compound & space group & case & theory & theoretical band gap E_g [eV] \\
\hline
Ca2Pt2GaSn3 & Cm & (010) surface, 10.9 Å film & HSE06 & 0.00 \\
PtFeO2 & R-3m & (11-20) surface, 8.3 Å film & TM & 0.00 \\
HfTi4MoN6 & C2/m & (100) surface, 9.1 Å film & HSE06 & 0.00 \\
monoclinic Rh2SrAs2(001) slab & P21/c, #14 & 16.7 Å film & HSE06 & 0.00 \\
tetragonal HgK2GeSe4 & I-42m, #121 & - & HSE06 & 2.50 \\
MgCdSe2 & Cm & (010) surface, 8.5 Å film & PBEsol & 2.01 \\
orthorhombic CdMg2S2Se(010) slab & Cmc21, #36 & 3.6 Å film & HISS & 4.40 \\
orthorhombic Bi2SnIn2Ca(110) slab & Pmc21, #26 & 12.7 Å film & HSE06 & 0.00 \\
rhombohedral CdAt2 & R-3m, #166 & - & LDA & 1.23 \\
trigonal Al7Zn2(10-10) slab & P-31m, #162 & 4.2 Å film & HSE06 & 0.00 \\
tetragonal Au4Ta(110) slab & I4/mmm, #139 & 4.1 Å film & HSE12s & 0.00 \\
orthorhombic uranium boron carbide(100) slab & Cmcm, #63 & 9.0 Å film & r2SCAN & 0.00 \\